{"formula": "Al7GaN8", "sg": "No. 8", "case": "Au on the Ga site (AuGa), an ordered alloy", "xc": "HSE06", "distance from the Au atom to its nearest neighbour, N (charge +1) [Å]": 2.10, "displacement of the Au atom from the lattice site (charge +1) [Å]": 0.01, "distance from the Au atom to its nearest neighbour, N (charge 0) [Å]": 2.11, "displacement of the Au atom from the lattice site (charge 0) [Å]": 0.12, "distance from the Au atom to its nearest neighbour, N (charge -1) [Å]": 2.16, "displacement of the Au atom from the lattice site (charge -1) [Å]": 0.14}